First-principles data

LuNiSn (space group Pnma), r2SCAN structure, axes b < a < c; r2SCAN+SOC + Boltzmann transport with a constant mean free path (remark: not checked against measurements); transverse ordinary magnetoresistance Δρ/ρ0 (three-axis mean, B × mean free path = 100 T·nm): 3.1 %; transverse ordinary magnetoresistance Δρ/ρ0 (three-axis mean, B × mean free path = 1000 T·nm): 60 %; relative resistivity change from orbital motion in a longitudinal magnetic field, averaged over three axes at Bℓ = 100 T nm: 1.3 %; relative resistivity change from orbital motion in a longitudinal magnetic field, averaged over three axes at Bℓ = 1000 T nm: 21 %
YCoSi2 (space group Cmcm), r2SCAN structure, axes c < a < b; LAK + Boltzmann transport with a constant mean free path (remark: not checked against measurements); transverse ordinary magnetoresistance Δρ/ρ0 (three-axis mean, B × mean free path = 100 T·nm): 1.3 %; transverse ordinary magnetoresistance Δρ/ρ0 (three-axis mean, B × mean free path = 1000 T·nm): 36 %; relative resistivity change from orbital motion in a longitudinal magnetic field, averaged over three axes at Bℓ = 100 T nm: 0.62 %; relative resistivity change from orbital motion in a longitudinal magnetic field, averaged over three axes at Bℓ = 1000 T nm: 15 %
L21 Ni2VAl, r2SCAN structure; r2SCAN + Boltzmann transport with a constant mean free path (remark: not checked against measurements; the lattice has imaginary phonons at 295 K in one or more functionals); transverse ordinary magnetoresistance Δρ/ρ0 (three-axis mean, B × mean free path = 100 T·nm): 0.60 %; transverse ordinary magnetoresistance Δρ/ρ0 (three-axis mean, B × mean free path = 1000 T·nm): 33 %; relative resistivity change from orbital motion in a longitudinal magnetic field, averaged over three axes at Bℓ = 100 T nm: 0.24 %; relative resistivity change from orbital motion in a longitudinal magnetic field, averaged over three axes at Bℓ = 1000 T nm: 5.0 %
Zr5CuBi3 (space group P63/mcm), r2SCAN structure; r2SCAN+SOC + Boltzmann transport with a constant mean free path (remark: not checked against measurements); transverse ordinary magnetoresistance Δρ/ρ0 (three-axis mean, B × mean free path = 100 T·nm): 2.9 %; transverse ordinary magnetoresistance Δρ/ρ0 (three-axis mean, B × mean free path = 1000 T·nm): 56 %; relative resistivity change from orbital motion in a longitudinal magnetic field, averaged over three axes at Bℓ = 100 T nm: 1.2 %; relative resistivity change from orbital motion in a longitudinal magnetic field, averaged over three axes at Bℓ = 1000 T nm: 18 %
TaNiB2 (space group Pnma), r2SCAN structure, axes b < a < c; r2SCAN+SOC + Boltzmann transport with a constant mean free path (remark: not checked against measurements); transverse ordinary magnetoresistance Δρ/ρ0 (three-axis mean, B × mean free path = 100 T·nm): 2.5 %; transverse ordinary magnetoresistance Δρ/ρ0 (three-axis mean, B × mean free path = 1000 T·nm): 53 %; relative resistivity change from orbital motion in a longitudinal magnetic field, averaged over three axes at Bℓ = 100 T nm: 0.47 %; relative resistivity change from orbital motion in a longitudinal magnetic field, averaged over three axes at Bℓ = 1000 T nm: 8.8 %
B2 YCd (space group Pm-3m), r2SCAN structure; r2SCAN + Boltzmann transport with a constant mean free path (remark: not checked against measurements); transverse ordinary magnetoresistance Δρ/ρ0 (three-axis mean, B × mean free path = 100 T·nm): 1.5 %; transverse ordinary magnetoresistance Δρ/ρ0 (three-axis mean, B × mean free path = 1000 T·nm): 24 %; relative resistivity change from orbital motion in a longitudinal magnetic field, averaged over three axes at Bℓ = 100 T nm: 0.35 %; relative resistivity change from orbital motion in a longitudinal magnetic field, averaged over three axes at Bℓ = 1000 T nm: 6.5 %
Re2SbO6 (space group C2/c), r2SCAN structure, axes b < c < a; PBEsol + Boltzmann transport with a constant mean free path (remark: not checked against measurements); transverse ordinary magnetoresistance Δρ/ρ0 (three-axis mean, B × mean free path = 100 T·nm): 1.5 %; transverse ordinary magnetoresistance Δρ/ρ0 (three-axis mean, B × mean free path = 1000 T·nm): 44 %; relative resistivity change from orbital motion in a longitudinal magnetic field, averaged over three axes at Bℓ = 100 T nm: 0.65 %; relative resistivity change from orbital motion in a longitudinal magnetic field, averaged over three axes at Bℓ = 1000 T nm: 13 %
Mg2Ir5AlB2 (space group P4/mbm), r2SCAN structure; PBEsol + Boltzmann transport with a constant mean free path (remark: not checked against measurements); transverse ordinary magnetoresistance Δρ/ρ0 (three-axis mean, B × mean free path = 100 T·nm): 4.8 %; transverse ordinary magnetoresistance Δρ/ρ0 (three-axis mean, B × mean free path = 1000 T·nm): 100 %; relative resistivity change from orbital motion in a longitudinal magnetic field, averaged over three axes at Bℓ = 100 T nm: 2.7 %; relative resistivity change from orbital motion in a longitudinal magnetic field, averaged over three axes at Bℓ = 1000 T nm: 52 %
ScNi2Si2 (space group I4/mmm), r2SCAN structure; PBEsol + Boltzmann transport with a constant mean free path (remark: not checked against measurements); transverse ordinary magnetoresistance Δρ/ρ0 (three-axis mean, B × mean free path = 100 T·nm): 0.73 %; transverse ordinary magnetoresistance Δρ/ρ0 (three-axis mean, B × mean free path = 1000 T·nm): 25 %; relative resistivity change from orbital motion in a longitudinal magnetic field, averaged over three axes at Bℓ = 100 T nm: 0.37 %; relative resistivity change from orbital motion in a longitudinal magnetic field, averaged over three axes at Bℓ = 1000 T nm: 11 %
B33 HfPt (space group Cmcm), r2SCAN structure, axes a < c < b; HSE06 + Boltzmann transport with a constant mean free path (remark: not checked against measurements; the lattice has imaginary phonons at 295 K in one or more functionals); transverse ordinary magnetoresistance Δρ/ρ0 (three-axis mean, B × mean free path = 100 T·nm): 1.2 %; transverse ordinary magnetoresistance Δρ/ρ0 (three-axis mean, B × mean free path = 1000 T·nm): 37 %; relative resistivity change from orbital motion in a longitudinal magnetic field, averaged over three axes at Bℓ = 100 T nm: 0.64 %; relative resistivity change from orbital motion in a longitudinal magnetic field, averaged over three axes at Bℓ = 1000 T nm: 15 %
BiRe2O6 (space group C2/c), r2SCAN structure, axes b < c < a; PBEsol + Boltzmann transport with a constant mean free path (remark: not checked against measurements); transverse ordinary magnetoresistance Δρ/ρ0 (three-axis mean, B × mean free path = 100 T·nm): 1.6 %; transverse ordinary magnetoresistance Δρ/ρ0 (three-axis mean, B × mean free path = 1000 T·nm): 49 %; relative resistivity change from orbital motion in a longitudinal magnetic field, averaged over three axes at Bℓ = 100 T nm: 0.75 %; relative resistivity change from orbital motion in a longitudinal magnetic field, averaged over three axes at Bℓ = 1000 T nm: 17 %
ScIr3Si7 (space group R-3c), r2SCAN structure; PBEsol + Boltzmann transport with a constant mean free path (remark: not checked against measurements; its Fermi surface is small, so slight doping could change this greatly); transverse ordinary magnetoresistance Δρ/ρ0 (three-axis mean, B × mean free path = 100 T·nm): 2.2 %; transverse ordinary magnetoresistance Δρ/ρ0 (three-axis mean, B × mean free path = 1000 T·nm): 140 %; relative resistivity change from orbital motion in a longitudinal magnetic field, averaged over three axes at Bℓ = 100 T nm: 0.49 %; relative resistivity change from orbital motion in a longitudinal magnetic field, averaged over three axes at Bℓ = 1000 T nm: 12 %